DFT results

Q: What does rev-vdW-DF2 give for monoclinic ordered GeSiI0.5Br0.5 (space group P2/m, monoclinic)?
A: The enthalpy of formation is -0.18 eV per atom.

Task: estimate the DFT (r2SCAN) result for trigonal Bi2 Mg1 O6 (space group P321, trigonal).
Answer: enthalpy of formation -1.34 eV per atom

Q: What does DFT (PBEsol) give for cubic Au3 Pt1 Sn4 Y4 (space group P-43m, cubic)?
A: The enthalpy of formation is -0.96 eV per atom.

Task: estimate the hybrid DFT (HSE06) result for Cu2CdSiS4 (space group Pmn21).
Answer: enthalpy of formation -0.66 eV per atom

Task: estimate the DFT (r2SCAN) result for Al5O3N3 (space group Pmm2).
Answer: enthalpy of formation -2.28 eV per atom

Q: What does DFT (r2SCAN) give for Li2Ge2O5 (space group Imm2)?
A: The enthalpy of formation is -1.95 eV per atom.

Task: estimate the r2SCAN+rVV10 result for NaGeVO5 (space group P21/c).
Answer: enthalpy of formation -2.23 eV per atom

Task: estimate the DFT (r2SCAN) result for tetragonal F3 H1 Mn2 (space group P42/m, tetragonal).
Answer: enthalpy of formation -2.14 eV per atom